Computed values

the gas-phase dissociative ionization e⁻ + BMe2(StBu) → BMe(StBu) + CH3⁺ + 2 e⁻ by B2GP-PLYP-D3(BJ)//ωB97X-D3(BJ) (remark: not checked against measurements) => thermochemical threshold energy at 0 K 13.87 eV
appearance of Cl⁺ from gaseous CClBr2I under electron impact (co-products: CBr2I + 2 e⁻) by ωB97M-V//ωB97X-D3(BJ) => thermochemical threshold energy at 0 K 15.90 eV
gas-phase dissociative ionization e⁻ + PMe2(NHMe) → PMe2⁺ + NHMe + 2 e⁻ by PBE0-D3(BJ)//ωB97X-D3(BJ) (remark: not checked against measurements) => thermochemical threshold energy at 0 K 11.03 eV
gas-phase dissociative electron attachment e⁻ + MoCl2(PMe3)2 → MoCl(PMe3)2 + Cl⁻ by PBE0-D3(BJ)//ωB97X-D3(BJ) (remark: not checked against measurements; a ground state's spin is unsure) => thermochemical threshold energy at 0 K 1.09 eV